Simulation summary

LDA predicts that a neutral native Ga interstitial (Ga_i) in rhombohedral Ga2AsBi in R3m (28-atom cell) has a density of electronic states g(E) within roughly 0.4 eV on either side of the Fermi level of 0.151 states/eV per atom. PBE+D3(BJ) predicts that hexagonal TaWS2Se2 in P-6m2 (remark: doubtful) has a density of electronic states g(E) within roughly 0.4 eV on either side of the Fermi level of 0.386 states/eV per atom.